Calculated properties

HSE06 gives NbPd₂(100) in I4/mmm, no. 139 (10.0 Å slab) a density of states N(E) averaged over approximately EF ± 0.2 eV of 0.677 states/eV per atom.